## GeBi4Te7 (space group P-3m1), +1% biaxial strain in the (0001) plane, other dimensions held
rev-vdW-DF2 results
mean distance to the nearest neighbour: 3.095 Å
shortest distance from Ge to its first shell of neighbours: 3.041 Å
longest distance from Ge to its first shell of neighbours: 3.041 Å

## ZnCdSi2Se6 (space group R3)
DFT (PBEsol) results
volume: 21.6 Å³/atom

## Mn2K6O5 (space group P42/mnm)
PBE+U results
volume: 22.1 Å³/atom

## fergusonite TaLuO4 (space group C2/c)
DFT (PBE) results
shear modulus (Hill average): 69.25 GPa
Young's modulus (Hill average): 180.8 GPa
Poisson's ratio (Hill average): 0.305
longitudinal speed of sound in a polycrystal: 5.086 km/s
transverse speed of sound in a polycrystal: 2.694 km/s

## Cs2PbCdBr6 (space group P4/mmm)
DFT (PBE) results
electron effective mass: 0.31 m_e

## EuTlSSe (space group R3m), on the lattice of YbTlSSe
r2SCAN meta-GGA results
magnetic moment: 1.57 μB/atom

## SnSi5C6 (space group P3m1), -1.5% uniaxial strain along [0001]
r2SCAN+D3(BJ)-ATM results
energy relative to the unstrained cell: 4.151 meV/atom
uniaxial stress, positive in tension: -8.005 GPa

## B2 ZnEr (space group Pm-3m)
DFT (PBEsol) results
density of states within about 0.2 eV of the Fermi level: 0.958 states/eV per atom
mean Fermi velocity: 3.443 10⁵ m/s
spin polarisation near the Fermi level: 9.34 %
largest spin moment on one atom: 3.109 μB

## Cu2AgNi (space group P2), +1.5% biaxial strain in the (001) plane
EAM (force field) results
energy relative to the unstrained cell: 3.193 meV/atom
mean in-plane stress, positive in tension: 2.441 GPa

## Zn2SSe (space group P3m1)
DFT (PBE) results
density: 4.587 g/cm³
mean distance to the nearest neighbour: 2.391 Å
lattice constant a: 3.948 Å
lattice constant c: 6.484 Å
mean distance from the Zn site to its 4 nearest neighbours: 2.423 Å

## Ni3CoSi8 (space group Cmmm), +1.6% uniaxial strain along [010]
PET-MAD-S 1.6 (machine-learned potential) results
energy relative to the unstrained cell: 1.802 meV/atom
uniaxial stress, positive in tension: 2.802 GPa

## NbTaAl2O8 (space group Cm), +0.75% biaxial strain in the (001) plane
MACE-MPA-0+D3(BJ) (machine-learned potential) results
energy relative to the unstrained cell: 1.427 meV/atom
mean in-plane stress, positive in tension: 2.488 GPa

## GaIn3P4 (space group Pmm2)
DFT (PBEsol) results
formation energy: -0.24 eV/atom

## SiP2O7 (space group P21/c)
revPBE results
remark: doubtful: it includes the strain energy of another functional's geometry
energy relative to the P63/m structure: 104.2 meV/atom

## GeHf2N4 (space group P21/m)
RPBE results
remark: doubtful
hole mass (harmonic mean over directions): 1.384 m_e

## GeSe, sheet, -1.5% biaxial strain in its plane
HSE06@PBE results
calculated smallest direct gap: 1.069 eV